Calculated properties

* Y-doped monoclinic Hf0.5Zr0.5O2 (P21/c) with Y on 6.25% of cation sites and charge-compensating vacancies on 1.56% of O sites, epitaxial constraint: polar phase (001), biaxial strain -2%, orientation of lowest energy for this phase, 1 SQS, Hf15Zr15Y2O63: r2SCAN+rVV10 mean Bader charge of Y 2.23 e, mean Bader charge of Hf 2.71 e, mean Bader charge of Zr 2.67 e, mean Bader charge of O -1.35 e
* tetragonal (P42/nmc) phase of HfO2 doped with Y on 6.25% of cation sites, with 1.56% of the O sites vacant for charge compensation, epitaxial constraint: polar phase (001), biaxial strain -2%, orientation of lowest energy for this phase, 1 SQS, Hf30Y2O63: r2SCAN+rVV10 mean Bader charge of Y 2.26 e, mean Bader charge of Hf 2.73 e, mean Bader charge of O -1.37 e
* ZrO2:Y (Pca2₁, 6.25% cation-site substitution, 1.56% of O sites vacant for charge balance), epitaxial constraint: polar phase (001), biaxial strain 0%, orientation of lowest energy for this phase, 1 SQS, Zr30Y2O63: r2SCAN+rVV10 mean Bader charge of Y 2.24 e, mean Bader charge of Zr 2.69 e, mean Bader charge of O -1.35 e
* Hf0.5Zr0.5O2:Y (Pca2₁, 12.5% cation-site substitution, 3.12% of O sites vacant for charge balance), (001) film, in-plane biaxial strain 0%, a single quasi-random Hf14Zr14Y4O62 configuration: r2SCAN+rVV10 mean Bader charge of Y 2.25 e, mean Bader charge of Hf 2.72 e, mean Bader charge of Zr 2.68 e, mean Bader charge of O -1.37 e